Calculated properties

Crystal, Space group, Case, Functional, Remark, Result
As4 B1 N1 Sb4, I-4, -, AM05, -, formation energy 0.26 eV per atom
zinc-blende beryllium sulfide, F-43m, ε_biax = -2% in the (111) plane, GGA-PBEsol, -, volume 13.7 A^3/atom
Bi1 Sb3 Se6, Pm, -, HSE06+D3(BJ), -, volume 26.0 A^3/atom
As2 Nb1 Sn2 Ti1, P4mm, -, HISS, -, computed energy gap 0.00 eV
Br1 I3 Pb1 Rb2, Immm, -, GGA-PBEsol, -, me* 0.19 m0
Hf2 S3 Se3 Sn1, P3m1, ε_biax = -3% in the (0001) plane, vdW-DF-C09, -, E(ε) − E(0) 20.16 meV/atom; average in-plane stress (tensile positive) -4.865 GPa
Ge4 Se4 Sn1 Te1, R3m, -, N12, doubtful: it includes the strain energy of another functional's geometry, formation energy -0.19 eV per atom
C2 O6 Sr1 Zn1, R-3, ε_biax = +1.5% in the (10-10) plane, r2SCAN+D3(BJ), without LO-TO splitting, maximum zone-center phonon frequency (no LO-TO splitting) 1422 cm^-1
MoGe, P4/nmm, -, HSE, -, volume 14.9 A^3/atom
Cs2SeF2Cl4, I4/mmm, +2.25% uniaxial strain along [110], GGA-PBEsol, -, volume 28.5 A^3/atom
Ir2 V1 Zn1, P4/mmm, +2% biaxial (001) strain at constant perpendicular cell length, PET-OMat-S (machine-learned potential), without LO-TO splitting, maximum zone-center phonon frequency (no LO-TO splitting) 258 cm^-1
Ba1 Ir1, R-3m, under 4 GPa pressure, GGA-PBEsol, -, electronic DOS in a window of about ±0.2 eV centered on the Fermi energy 0.888 states/eV per atom; average Fermi velocity 2.732 10⁵ m/s; maximum local spin moment 0.000 μ_B
Ge1 Pd5 Pt1 Si2, Amm2, -, GGA-PBEsol, -, volume 14.3 A^3/atom
Ga2AlPAs2, Cm, -, r²SCAN, without LO-TO splitting, maximum zone-center phonon frequency (no LO-TO splitting) 421 cm^-1
Ag1 F6 K2 Na1, Fm-3m, -, SevenNet-0 (machine-learned potential), -, minimum optical phonon frequency ω_min at the Γ point (imaginary modes negative) -75.57 cm^-1
Hf1 I2 Se2, C2/m, -, BEEF-vdW, -, formation energy -0.95 eV per atom
Ge1 Si1 Ta2, P2/m, -, LDA+SOC, doubtful: it includes the strain energy of another functional's geometry, formation energy -0.19 eV per atom
As1 B2 N1, P-4m2, "ε_[001] = +0.8%, uniaxial", CAM-B3LYP, -, computed energy gap 3.89 eV
In1 Lu1 N2, I41/amd, -, r²SCAN, -, volume 13.1 A^3/atom
MoSi2C3, P3m1, -, GGA-PBEsol, -, formation energy 0.11 eV per atom
La1 Pt4 Sr1, C2/m, -, GGA-PBEsol, -, volume 22.7 A^3/atom
Ga1 In1 S2 Te1, Cc, -, SCAN+rVV10, -, energy relative to the composition-weighted average of Ga2S2Te and In2S2Te in their Cc forms 11.53 meV/atom
wurtzite gallium arsenide, P63mc, ε_biax = +1.5% in the (11-20) plane, GGA-PBEsol, -, E(ε) − E(0) 4.706 meV/atom; average in-plane stress (tensile positive) 2.178 GPa
fluorite-type barium bromide, -, -, HSE, -, computed energy gap 5.73 eV
Fr2LuAgBr6, Fm-3m, -1.5% uniaxial strain along [110], GGA-PBEsol, -, minimum optical phonon frequency ω_min at the Γ point (imaginary modes negative) 17.46 cm^-1; mean high-frequency relative permittivity 3.937; orientationally averaged refractive index in the long-wavelength limit 1.984
Hf3 Ir2 Mo1, Cmmm, -, HSE, without LO-TO splitting, maximum zone-center phonon frequency (no LO-TO splitting) 211 cm^-1
Zn3SeTe2, P63mc, -, SOGGA, without LO-TO splitting, maximum zone-center phonon frequency (no LO-TO splitting) 233 cm^-1
O8 Si2 Ti1 Zr1, Immm, -, DFT-LDA, -, computed energy gap 1.33 eV
Hf2AlN MAX phase, P63/mmc, -, r2SCAN-L, -, electronic DOS in a window of about ±0.2 eV centered on the Fermi energy 0.346 states/eV per atom
I1 Sb1 Sr2, R-3m, -, M11, -, computed Eg^dir 5.894 eV
La2 O6 Sr1 Ti1, R-3, -, SevenNet-l3i5 (machine-learned potential), -, G_VRH 44.95 GPa; Young's modulus E in the Hill approximation 114.9 GPa; elastic stiffness coefficient c11 186.6 GPa; elastic stiffness coefficient c12 72.52 GPa; elastic stiffness coefficient c13 31.23 GPa; elastic stiffness coefficient c33 148.0 GPa
S3 Se2 Te1 Ti3, R3, under 1.5 GPa pressure, SOGGA11, -, computed energy gap 0.00 eV